Computed values

According to r²SCAN+rVV10, (001)-oriented polar orthorhombic Hf<sub>0.5</sub>Zr<sub>0.5</sub>O<sub>2</sub> (space group Pca2_1) between short-circuited titanium-terminated TiN(111) electrodes (8 cation planes thick, ordered alloy, rock-salt TiN strained to fit the film, abrupt single-domain model, polarization counted from cubic fluorite, with Pt in place of the metal of the electrode's first plane at its top interface, polarized away from the top interface, at the interface that the polarization points toward) (remark: not checked against measurements; an electrode reconstructed; the film became distorted at an interface; the film reconstructed here) has a surface density of contacts between the film's O and the electrode's Ti of 22.7 per nm², a minimum d(O–Ti) across the interface (film O, electrode Ti) of 2.08 Å, a mean contact distance d(O_film–Ti_electrode) of 2.17 Å, a surface density of contacts between the film's Hf and the electrode's Ti of 11.4 per nm², a minimum d(Hf–Ti) across the interface (film Hf, electrode Ti) of 2.88 Å and a mean contact distance d(Hf_film–Ti_electrode) of 3.22 Å.